Calculated properties

When the rhodium interstitial (Rh<sub>i</sub>) in 4H-carborundum in P6<sub>3</sub>mc (4H polytype, charge +2, spin 1/2, about Cs symmetry, nucleus: Si with 4 C at 1.86 to 1.88 Å, 4.05 Å from the atom with the most spin) is calculated with hybrid DFT (HSE06) (remark: the isotropic part lacks core polarization), the isotropic ²⁹Si hyperfine parameter A<sub>iso</sub> is -56.8 MHz and the anisotropic HF interaction constant b for ²⁹Si (defined by A∥ = a + 2b) is -7.74 MHz.
We ran r2SCAN on HSE06 geometries on substitutional sulfur (SSi) in elemental silicon (charge +1, spin 1/2, about Td symmetry, nucleus: Si with 4 Si at 2.35 to 2.37 Å, 3.77 Å from the atom with the most spin, mean of 12 alike) (remark: the isotropic part lacks core polarization) and found that its isotropic ²⁹Si hyperfine parameter A<sub>iso</sub> is -10.3 MHz and its anisotropic HF interaction constant b for ²⁹Si (defined by A∥ = a + 2b) is -0.65 MHz.